DFT results

Formula & Space group & Method & Photodiode electron mobility μ$_{n}$ [cm² V⁻¹ s⁻¹] & Hole drift mobility in the photodiode [cm² V⁻¹ s⁻¹] \\
\hline
HgIn$_{2}$O$_{4}$ & Fd-3m & AMSET (on r2SCAN's bands) & 293.3 & 2.4 \\
NbS2BrCl & P-1 & AMSET (on r2SCAN's bands) & 16.0 & 6.7 \\